Calculated properties

compound; space group; system; functional; result
Ir2Pb; Pnma; on the lattice of Ir2Sn; DFT (PBEsol); "density of states within about 0.4 eV of the Fermi level 0.583 states/eV per atom; shear modulus (Hill average) 79.45 GPa; Young's modulus (Hill average) 218.2 GPa; Poisson's ratio (Hill average) 0.373; longitudinal speed of sound in a polycrystal 4.364 km/s; transverse speed of sound in a polycrystal 1.961 km/s"
MgCdScN; P21/m; Pm order with 56% unlike pairs; HISS; density of states within about 0.4 eV of the Fermi level 0.272 states/eV per atom
InBi4Se7; P-3m1; -; r2SCAN+SOC; density of states within about 0.4 eV of the Fermi level 0.280 states/eV per atom
Pt2Ag5Au5; Pmmm; -; vdW-DF-C09; density of states within about 0.4 eV of the Fermi level 0.377 states/eV per atom
HfMo3W2N6; P3m1; on the lattice of HfMo3Cr2N6; DFT (r2SCAN); density of states within about 0.4 eV of the Fermi level 0.342 states/eV per atom
Ba4AgAu2Bi; R3m; R3m order with 25% unlike pairs; hybrid DFT (HSE06); density of states within about 0.4 eV of the Fermi level 0.519 states/eV per atom
VGeO4; Cmmm; -; DFT (r2SCAN); "density of states within about 0.4 eV of the Fermi level 0.285 states/eV per atom; spin polarisation near the Fermi level 99.20 %; largest spin moment on one atom 0.903 μB; energy relative to the I41md order 19.93 meV/atom"
Fe2TeS6; P42/mnm; at 5 GPa; DFT (r2SCAN); "density of states within about 0.4 eV of the Fermi level 0.506 states/eV per atom; spin polarisation near the Fermi level -20.82 %; largest spin moment on one atom 1.834 μB"
AgAu2Al3In; Amm2; -; DFT (r2SCAN); density of states within about 0.4 eV of the Fermi level 0.355 states/eV per atom
TaSn2Pt2Se10; P-3m1; -; SCAN+rVV10; density of states within about 0.4 eV of the Fermi level 0.195 states/eV per atom
CoPd2NiGe8; C2; -; hybrid DFT (HSE06); density of states within about 0.4 eV of the Fermi level 0.277 states/eV per atom
Sn4CdTe5; P-6m2; -; DFT (r2SCAN); density of states within about 0.4 eV of the Fermi level 0.140 states/eV per atom